Calculated properties

formula & functional & remark & valence band discontinuity ΔE_v (positive if higher in the film) [eV] & conduction band discontinuity ΔE_c (positive if higher in the film) [eV] \\
\hline
ZnSnP2(100)/MgGeP2(001) junction & r2SCAN+rVV10 with HSE06 band edges & not checked against measurements & 0.34 & -0.03 \\